NiAl2O4 (space group I41/amd), Rh substituting for Ni, 1 in 4 / BEEF-vdW / average DOS within approximately ±0.4 eV of the Fermi level: 0.432 states/eV per atom / spin polarization ratio near the Fermi energy: -75.78 % / total spin magnetic moment of the cell: 8.99 μ_B / largest on-site spin moment: 2.154 μ_B
ordered Si₀.₅Sn₀.₅ (space group #8), gallium on the tin site (next to 4 Si), 25% Ga-doped / LDA / average DOS within approximately ±0.4 eV of the Fermi level: 0.239 states/eV per atom
Mn4Pt2CuAg (space group C222) / vdW-DF (remark: not the ground state) / average DOS within approximately ±0.4 eV of the Fermi level: 0.648 states/eV per atom / spin polarization ratio near the Fermi energy: -39.59 % / largest on-site spin moment: 3.790 μ_B
Ge₅Si₂C₉ (space group #1), antimony on the germanium site (site 2 of 5), 1 in every 15 substituted / PBEsol / average DOS within approximately ±0.4 eV of the Fermi level: 0.161 states/eV per atom
Ti₃SiO (space group #63), arsenic on the silicon site, 1 in every 6 substituted / PBEsol / average DOS within approximately ±0.4 eV of the Fermi level: 0.548 states/eV per atom
Sn₂Si₄C₃Ge₃ (space group #1), neutral silicon-on-tin antisite (next to 1 C), supercell of 24 atoms / HSE06 / average DOS within approximately ±0.4 eV of the Fermi level: 0.114 states/eV per atom
Zr₂Sn (space group #140), neutral boron interstitial, supercell of 24 atoms / PBEsol / average DOS within approximately ±0.4 eV of the Fermi level: 0.614 states/eV per atom
TbRuGa3 (space group Pm-3m), Cu substituting for Ru, 1 in 6 / r2SCAN (remark: doubtful: the cells may be in different spin or electronic states, so their differences needn't come from the stated change) / average DOS within approximately ±0.4 eV of the Fermi level: 0.476 states/eV per atom / spin polarization ratio near the Fermi energy: -22.68 % / total spin magnetic moment of the cell: 36.05 μ_B
Sr₂RhGa (space group #160), tin on the gallium site, 1 in every 7 substituted / r2SCAN+SOC / average DOS within approximately ±0.4 eV of the Fermi level: 0.743 states/eV per atom
Ca₂Cu₃ZnGa₄ (space group #115) / r2SCAN+D3(BJ) / average DOS within approximately ±0.4 eV of the Fermi level: 0.378 states/eV per atom
La2Ni3PtGe4 (space group C222) / r2SCAN+SOC / average DOS within approximately ±0.4 eV of the Fermi level: 0.577 states/eV per atom
VCr₂AlB₄ (space group #47) / r2SCAN+rVV10 / average DOS within approximately ±0.4 eV of the Fermi level: 0.359 states/eV per atom
LaY₄ (space group #166), neutral native lanthanum interstitial, supercell of 35 atoms / PBEsol / average DOS within approximately ±0.4 eV of the Fermi level: 1.437 states/eV per atom
Pd₅Sn (space group #155), lithium on the palladium site (next to 10 Pd and 2 Sn), 1 in every 20 substituted / HSE06 / average DOS within approximately ±0.4 eV of the Fermi level: 0.406 states/eV per atom
CaCu₃Ir₄O₁₂ (space group #204), gold on the copper site, 1 in every 6 substituted / r2SCAN+rVV10 / average DOS within approximately ±0.4 eV of the Fermi level: 0.595 states/eV per atom
GeSbTe3 (space group P21/m) / revTPSS / average DOS within approximately ±0.4 eV of the Fermi level: 0.499 states/eV per atom